Simulation summary

formula & system & functional & remark & result \\
\hline
O-adatom-covered hexagonal MoSi2(10-11) (Si-terminated) & surface cell area 1.07 nm² & optB88-vdW//rev-vdW-DF2 & not checked against measurements & average formation energy per adsorbate with respect to O2 gas, 0.9 adsorbates/nm² -3.49 eV \\
H-covered C54-TiSi2(111) surface with Si termination (atomic H adlayer) & surface cell area 1.36 nm² & r2SCAN+rVV10//rev-vdW-DF2 & not checked against measurements; the surface itself rearranges & average formation energy per adsorbate with respect to H2 gas, 13.2 adsorbates/nm² -0.22 eV; average formation energy per adsorbate with respect to H2 gas, 13.9 adsorbates/nm² -0.22 eV; average formation energy per adsorbate with respect to H2 gas, 17.6 adsorbates/nm² -0.20 eV; average formation energy per adsorbate with respect to H2 gas, 22.0 adsorbates/nm² -0.20 eV; average formation energy per adsorbate with respect to H2 gas, 23.5 adsorbates/nm² -0.18 eV \\
adsorbed layer of Cl atoms on Mo(110) & surface cell area 1.12 nm² & RPBE//rev-vdW-DF2 & at best metastable in rev-vdW-DF2; a forced packing, past saturation & average formation energy per adsorbate with respect to Cl2 gas, 14.3 adsorbates/nm² -1.07 eV \\